gas-phase dissociative ionization e⁻ + GaMeEt → GaMe + C2H5⁺ + 2 e⁻ by CCSD(T)//ωB97X-D3(BJ) (remark: not checked against measurements) -> thermochemical threshold at 0 K 9.27 eV
electron-induced dipolar dissociation of gaseous GeO(OH) into GeO⁺ and OH⁻ by r2SCAN-D4//ωB97X-D3(BJ) (remark: not checked against measurements) -> thermochemical threshold at 0 K 11.08 eV
gas-phase dissociative electron attachment e⁻ + CuCp(NH3) → CuCp⁻ + NH3 by r2SCAN-D4//ωB97X-D3(BJ) (remark: not checked against measurements; a structure keeps a stray imaginary mode) -> thermochemical threshold at 0 K 0.60 eV
gas-phase dissociative ionization e⁻ + GaMe2Ph → GaMe2 + Ph⁺ + 2 e⁻ by PBE0-D3(BJ)//ωB97X-D3(BJ) (remark: not checked against measurements) -> thermochemical threshold at 0 K 11.85 eV
gas-phase ion-pair formation e⁻ + n-C5H12 → CH3CH2CH2CH2CH2⁺ (rearranged) + H⁻ + e⁻, parent molecule: pentane by B2GP-PLYP-D3(BJ)//ωB97X-D3(BJ) (remark: not checked against measurements) -> thermochemical threshold at 0 K 10.61 eV
gas-phase ion-pair formation e⁻ + TiMeF3 → TiMeF2⁺ + F⁻ + e⁻ by PBE0-D3(BJ)//ωB97X-D3(BJ) (remark: not checked against measurements) -> thermochemical threshold at 0 K 11.01 eV
dissociative attachment process e + C₂HCl₃ → H + CCl₂CCl⁻ in the gas phase, parent molecule: trichloroethylene by CCSD(T)//ωB97X-D3(BJ) (remark: not checked against measurements) -> thermochemical threshold at 0 K 2.08 eV
electron-induced dipolar dissociation of gaseous GaH₂(NH₃) into H⁻ and GaH(NH₃)⁺ by r2SCAN-D4//ωB97X-D3(BJ) (remark: not checked against measurements) -> thermochemical threshold at 0 K 8.32 eV